Computed values

We ran r²SCAN on rhombohedral Nb₆CrGa₃N₂ (R32) and found that its total magnetic moment per atom is 0.0 Bohr magnetons per atom.
We ran r²SCAN on double perovskite Ba₂ScSbO₆ and found that its total magnetic moment per atom is 0.0 Bohr magnetons per atom.
We ran r²SCAN on tetragonal NiPd₂Ag (P4/mmm) (remark: the magnetic order is undecided) and found that its total magnetic moment per atom is 0.0 Bohr magnetons per atom.
We ran r²SCAN on orthorhombic Y₅B (Pmc2₁) (remark: the magnetic order is undecided) and found that its total magnetic moment per atom is 0.5 Bohr magnetons per atom.
We ran LAK on tetragonal CrRuO₄ (I4₁md) and found that its total magnetic moment per atom is 0.0 Bohr magnetons per atom.
We ran r²SCAN on orthorhombic YVCo₃ (Pmmn) (remark: the magnetic order is undecided) and found that its total magnetic moment per atom is 0.8 Bohr magnetons per atom.
When orthorhombic Sr₂ZnO₂(SeO₄) (P2₁2₁2₁) is calculated with r²SCAN, the total magnetic moment per atom is 0.0 Bohr magnetons per atom.
When tetragonal MgCoGe (P4/nmm) is calculated with r²SCAN (remark: the magnetic order is undecided), the total magnetic moment per atom is 0.0 Bohr magnetons per atom.
We ran r²SCAN on tetragonal K₅Ag₄TbAu₄F₃₂ (P4) (remark: 4f moments left out) and found that its total magnetic moment per atom is 0.0 Bohr magnetons per atom.
We ran r²SCAN+rVV10 on RuO3 (P-1) (remark: the magnetic order is undecided) and found that its total magnetic moment per atom is 0.0 Bohr magnetons per atom.
When monoclinic BaV₃Rh₅ (P2₁/m) is calculated with r²SCAN (remark: the magnetic order is undecided), the total magnetic moment per atom is 0.2 Bohr magnetons per atom.
When monoclinic Ca₂Fe₃O₇ (P2₁) is calculated with r²SCAN, the total magnetic moment per atom is 0.0 Bohr magnetons per atom.
We ran r²SCAN+rVV10 on rhombohedral InGa₂AlO₆ (R3) and found that its total magnetic moment per atom is 0.0 Bohr magnetons per atom.
We ran r²SCAN on ZrO2 (Pca21) and found that its total magnetic moment per atom is 0.0 Bohr magnetons per atom.
When Zn3O2(CO3) (C2) is calculated with r²SCAN+rVV10, the total magnetic moment per atom is 0.0 Bohr magnetons per atom.
When orthorhombic Ti₃Ru₂Ir₃Si₂O₂₀ (Cmm2) is calculated with r²SCAN+U (remark: the magnetic order is undecided), the total magnetic moment per atom is 0.0 Bohr magnetons per atom.
When triclinic Ga₂C (P1̄) is calculated with r²SCAN, the total magnetic moment per atom is 0.0 Bohr magnetons per atom.
We ran r²SCAN+rVV10 on Sb4B19O2N17Br5F (P1) and found that its total magnetic moment per atom is 0.0 Bohr magnetons per atom.
We ran r²SCAN on monoclinic CaBi₂ZrS₆ (P2₁/c) and found that its total magnetic moment per atom is 0.0 Bohr magnetons per atom.
When hexagonal Pa₂OsAl₃ (P6₃/mmc) is calculated with r²SCAN, the total magnetic moment per atom is 0.1 Bohr magnetons per atom.
When Au2GaSi2 (C2/m) is calculated with r²SCAN, the total magnetic moment per atom is 0.0 Bohr magnetons per atom.
We ran r²SCAN+U on orthorhombic CuVF₄ (Cmmm) (remark: the magnetic order is undecided) and found that its total magnetic moment per atom is 0.3 Bohr magnetons per atom.
We ran r²SCAN+U+rVV10 on monoclinic Fe₃TeI₅ (Cm) (remark: the magnetic order is undecided) and found that its total magnetic moment per atom is 0.1 Bohr magnetons per atom.
When trigonal MnAlZr₂O₅N (P31m) is calculated with r²SCAN+U (remark: the magnetic order is undecided), the total magnetic moment per atom is 0.0 Bohr magnetons per atom.
When ZnGeF4 (Pnma) is calculated with r²SCAN, the total magnetic moment per atom is 0.0 Bohr magnetons per atom.
We ran r²SCAN+rVV10 on tetragonal BiCu₂O₃ (I4/mmm) and found that its total magnetic moment per atom is 0.0 Bohr magnetons per atom.
When BaCoN (Pbcm) is calculated with r²SCAN, the total magnetic moment per atom is 0.0 Bohr magnetons per atom.
We ran r²SCAN on Zr2CrGe2C (R-3m) and found that its total magnetic moment per atom is 0.0 Bohr magnetons per atom.
We ran r²SCAN+U on trigonal SmCuZnAs₂ (P3m1) (remark: 4f moments left out) and found that its total magnetic moment per atom is 0.0 Bohr magnetons per atom.
When cubic NiTe₃O₈ (Ia3̄) is calculated with HSE06+D3, the total magnetic moment per atom is 0.0 Bohr magnetons per atom.
When defect chalcopyrite HgAl₂Se₄ (I4̄) is calculated with r²SCAN, the total magnetic moment per atom is 0.0 Bohr magnetons per atom.
When LiScP8 (P-1) is calculated with r²SCAN, the total magnetic moment per atom is 0.0 Bohr magnetons per atom.